- tetragonal Pt6SiSb (space group P4/mmm, tetragonal): LDA calculated band gap 0.00 eV
- monoclinic GaAl2WHf2 (space group C2/m, monoclinic), [001], [010] shear strain component = +6.75%: PBEsol calculated band gap 0.00 eV
- orthorhombic Ca2MgSbBi (space group Cmc21, orthorhombic): HSE06 calculated band gap 0.54 eV
- rhombohedral AlB4N3P2 (space group R3m, rhombohedral): HSE06 calculated band gap 1.26 eV